CsVTeSe2 [P-1]; MACE-MPA-0 (machine-learned potential); elastic Debye temperature: 99.15 K
GeSi<sub>5</sub>Sn<sub>2</sub> [Pmm2, orthorhombic]; GFN1-xTB (tight binding); elastic Debye temperature: 338.2 K
Cu<sub>4</sub>InLa [Cmmm, orthorhombic]; HSE; elastic Debye temperature: 277.1 K
P<sub>2</sub>PtY [I-4m2, tetragonal]; HSE; elastic Debye temperature: 378.9 K
HgTe<sub>2</sub>Zr [R-3m, rhombohedral]; GGA-PBEsol; elastic Debye temperature: 157.4 K
Na<sub>2</sub>RbS<sub>6</sub>Sc<sub>3</sub> [Cm, monoclinic]; HSE12; elastic Debye temperature: 361.4 K
Al<sub>5</sub>InMg<sub>2</sub> [C222, orthorhombic]; PET-OMat-S (machine-learned potential); elastic Debye temperature: 332.4 K
BeHg2Zn2Se5 [I-4m2]; GGA-PBEsol; elastic Debye temperature: 220.2 K
Cd<sub>4</sub>MgS<sub>5</sub> [I-4m2, tetragonal]; GGA-PBEsol; elastic Debye temperature: 233.8 K
MoPd<sub>3</sub> [Pmmn, orthorhombic]; r²SCAN; elastic Debye temperature: 361.4 K
AsCsZn [P-6m2, hexagonal]; HSE; elastic Debye temperature: 221.6 K
Hf<sub>2</sub>Ni<sub>2</sub>Sn [Cmmm, orthorhombic]; GGA-PBEsol; elastic Debye temperature: 304.5 K